Compound & Space group & Case & Theory & Local magnetic moment on Na [μ_B] & Defect relaxation volume [Å3] & Shortest Na-Ta interatomic distance [angstrom] & Shortest Na-Al interatomic distance [angstrom] \\
\hline
Ta$_2$AlC & P6$_3$/mmc, No. 194 & point defect Na$_\text{Al}$ & r²SCAN & 0 & 6.0 & 2.91 & 3.05 \\